Computed values

Crystal, Symmetry, Method, Calculated band gap [eV]
BaO7SrV2, "C2, No. 5", r²SCAN+D3(BJ), 3.74